* Al5 P3 Sb2 (R3m, rhombohedral), -3% isotropic strain within the (101̄0) plane: PET-OMat-S (machine-learned potential) E_strained − E_unstrained 17.88 meV atom⁻¹, average in-plane normal stress (+ tensile, − compressive) -3.961 GPa
* Cd4 S4 Se1 Zn1 (R3m, rhombohedral), +2.4% isotropic strain within the (0001) plane: PET-OMat-S (machine-learned potential) E_strained − E_unstrained 8.465 meV atom⁻¹, average in-plane normal stress (+ tensile, − compressive) 2.169 GPa
* Al2 Fe1 Rh3 (P4/mmm, tetragonal), -1.5% uniaxial strain parallel to [100]: SevenNet-l3i5 (machine-learned potential) E_strained − E_unstrained 0.722 meV atom⁻¹, uniaxial stress σ (positive in tension) -1.208 GPa
* Cu2Ga2Se3Te (C2), +2.4% shear strain between [100] and [010]: DFT (r2SCAN) E_strained − E_unstrained 1.752 meV atom⁻¹, shear stress 1.012 GPa
* C6 Si5 Sn1 (P3m1, trigonal), -1.6% isotropic strain within the (0001) plane: DFT-PBEsol E_strained − E_unstrained 9.785 meV atom⁻¹, average in-plane normal stress (+ tensile, − compressive) -8.899 GPa
* N2 Sr1 Zr1 (R3̄m, rhombohedral), +3.6% isotropic strain within the (0001) plane: vdW-DF2 E_strained − E_unstrained 38.72 meV atom⁻¹, average in-plane normal stress (+ tensile, − compressive) 10.40 GPa
* gamma′-TiCo₃, -2.4% isotropic strain within the (111) plane: MEAM (force field) E_strained − E_unstrained 16.96 meV atom⁻¹, average in-plane normal stress (+ tensile, − compressive) -10.15 GPa
* Ba1 F1 La1 S2 (P4/nmm, tetragonal), (100) in-plane biaxial strain of +1%, no out-of-plane cell relaxation: r2SCAN+D4 E_strained − E_unstrained 2.014 meV atom⁻¹, average in-plane normal stress (+ tensile, − compressive) 1.219 GPa